[ωB97X-D3(BJ)] TS for the gas-phase reaction of CH3CH2SH with Si(NH2)(OSiH3)3 to give NH3 and Si(OSiH3)3(SCH2CH3), singlet path; second reactant: a molecular model of an amino group on oxide; surface modeled: silicon oxynitride: Si-S distance (forming bond) = 2.94 Å, Si-S Mayer bond order (forming bond) = 0.33
[ωB97X-D3(BJ)] TS for the gas-phase reaction of CH3CH2SH with Si(OH)(OSiH3)3 to give H2O and Si(OSiH3)3(SCH2CH3), singlet path; second reactant: a molecular model of a lone silanol; surface modeled: silica: Si-S distance (forming bond) = 2.42 Å, Si-S Mayer bond order (forming bond) = 0.72